Q: What does PBEsol on HSE06 geometries give for a substitutional Pd impurity at the Ga site in zincblende gallium phosphide in F-43m, #216 (charge 0, spin 3/2, about Td symmetry, nucleus: P with 4 Ga at 2.36 to 2.37 Å, 5.94 Å from the atom with the most spin, mean of 12 alike) (remark: the ground state is unsure; the isotropic part lacks core polarization; in a test radical the isotropic part was over 25% off the all-electron value)?
A: The ³¹P isotropic hyperfine interaction a_iso is 15.4 MHz and the axial hyperfine parameter b of phosphorus-31 (with A∥ = a + 2b) is 4.24 MHz.